Simulation summary

When [NbOF₂(OH)₂(H₂O)]⁻ in aqueous solution (distorted octahedral, S = 0) is calculated with ωB97M-V/SMD//B3LYP-D4 with no outer waters, the lowest Nb–F Wiberg bond index is 0.54, the maximum Nb–F bond order (Wiberg) is 0.56, the Nb–O(oxo) Wiberg bond order is 1.75, the lowest Nb–hydroxide bond order (Wiberg) is 0.71, the WBI_max(Nb–OH) is 0.78 and the Nb–OH₂ bond order (Wiberg) is 0.15.